DFT results

With HSE, we obtain for AlAuGeSe4 (No. 82) (on the lattice of AuAlSiSe4) an elastic stiffness c33 of 64.91 GPa, an elastic stiffness c44 of 28.88 GPa, a ν_VRH of 0.282, a longitudinal wave velocity of the polycrystalline aggregate of 3.501 km/s, a polycrystalline shear wave velocity of 1.930 km/s and an elastic Debye temperature θ_D of 221.1 K.

With HSE, we obtain for Cd3SnO (Pm-3m) a computed electronic band gap of 0.00 eV.

With WC, we obtain for Ag4Au5Zn (No. 10) (-0.5% uniaxial strain along [100]) an average DOS within approximately ±0.2 eV of the Fermi level of 0.273 states/eV per atom.

With HSE, we obtain for Ba2O6PbU (No. 225) a computed electronic band gap of 2.72 eV.

Calculations on Ba2HfBiO6 (P-1) with r²SCAN yield a length of lattice vector a of 6.019 Å, a b-axis length of 6.021 Å, a length of lattice vector c of 6.039 Å, a crystal density of 8.088 g/cm3 and an average nearest-neighbor distance ⟨d_NN⟩ of 2.224 Å.

Calculations on Pd2Cd (C2/m) with BEEF-vdW yield an average DOS within approximately ±0.2 eV of the Fermi level of 0.388 states/eV per atom.

Calculations on BeCdPb2Sn4Te8 (No. 69) with PET-MAD-S 1.6 (machine-learned potential) yield a volume per atom of 31.3 Å^3/atom.

Calculations on AlSr6Zn (No. 65) with LDA yield a volume per atom of 36.6 Å^3/atom.

With GGA-PBEsol, we obtain for B2 IrAl (Pm-3m) (+3% uniaxial strain along [110]) a volume per atom of 13.6 Å^3/atom.

With vdW-DF-cx, we obtain for W4Ir2PtAg (Pmm2) (+0.5% biaxial strain in the (001) plane) an average DOS within approximately ±0.2 eV of the Fermi level of 0.535 states/eV per atom.

Calculations on Hg2ZnSeTe2 (P3m1) with PBE0 yield a computed E_g (direct) of 0.669 eV.

Calculations on cubic perovskite O3SiSr (-0.5% biaxial strain in the (001) plane) with rSCAN (remark: doubtful) yield a hole effective mass (harmonic mean over directions) of 0.915 m_e.